With r2SCAN, we obtain for Ag2Pt [No. 164] a rigidity modulus of 49 GPa and a Young's modulus E of 133 GPa.

Calculations on GaZn7Co24N6 [No. 166] with r2SCAN yield a rigidity modulus of 100 GPa and a Young's modulus E of 259 GPa.

With r2SCAN+U, we obtain for scandium chromite (ScCrO3) [No. 62] a rigidity modulus of 107 GPa and a Young's modulus E of 275 GPa.

With r2SCAN, we obtain for InScSe2 [No. 194] a rigidity modulus of 27 GPa and a Young's modulus E of 67 GPa.

Calculations on α-dimagnesium tricarbide with r2SCAN yield a rigidity modulus of 49 GPa and a Young's modulus E of 127 GPa.

Calculations on La3SrSb4 [No. 65] with r2SCAN+rVV10 yield a rigidity modulus of 21 GPa and a Young's modulus E of 55 GPa.

With r2SCAN, we obtain for Rb2TiO3 [P-1] a rigidity modulus of 13 GPa and a Young's modulus E of 34 GPa.

Calculations on V3Ni13Cu2 [Cmmm] with r2SCAN yield a rigidity modulus of 98 GPa and a Young's modulus E of 257 GPa.

Calculations on Rh6YAs4 [No. 187] with r2SCAN yield a rigidity modulus of 59 GPa and a Young's modulus E of 161 GPa.

Calculations on CuCr2Se4 [Fd-3m] with r2SCAN yield a rigidity modulus of 31 GPa and a Young's modulus E of 82 GPa.

With r2SCAN, we obtain for Hf2Zn8Mg27Li2O40 [No. 1] a rigidity modulus of 93 GPa and a Young's modulus E of 236 GPa.

With r2SCAN, we obtain for NiAs-type nickel monotelluride a rigidity modulus of 34 GPa and a Young's modulus E of 92 GPa.

With r2SCAN+rVV10, we obtain for In2NaK4CsNHS5 [No. 1] a rigidity modulus of 9 GPa and a Young's modulus E of 24 GPa.

Calculations on Sn2In3Te6 [No. 166] with r2SCAN+rVV10 yield a rigidity modulus of 16 GPa and a Young's modulus E of 41 GPa.

With r2SCAN, we obtain for Fe8Sm9Ge12O48 [No. 5] a rigidity modulus of 63 GPa and a Young's modulus E of 163 GPa.

Calculations on Ni6TeO8 [No. 225] with r2SCAN+U yield a rigidity modulus of 80 GPa and a Young's modulus E of 205 GPa.